Calculated properties

Fe5Co (P-3m1), (0001) in-plane biaxial strain of -0.8% by r²SCAN => magnetic moment per atom 2.52 μB/atom
PtFe2 (P-3m1) by LDA => magnetic moment per atom 1.88 μB/atom
CoAl2 (P-3m1), at 4 GPa by PBEsol => magnetic moment per atom 0.13 μB/atom
LiFe2AgO6 (R32) by SCAN => magnetic moment per atom 0.60 μB/atom
VPt2Se4Te2 (P-3m1), (0001) in-plane biaxial strain of -2% by PBE => magnetic moment per atom 0.16 μB/atom
CuIn2GeO6 (P-6m2), at 16 GPa by PBE => magnetic moment per atom 0.10 μB/atom
CrNbSe4 (Cmmm) by LDA => magnetic moment per atom 0.43 μB/atom
Fe4Ta2O9 (P-3c1), +1.5% biaxial (0001) strain at constant perpendicular cell length by PBE => magnetic moment per atom 1.07 μB/atom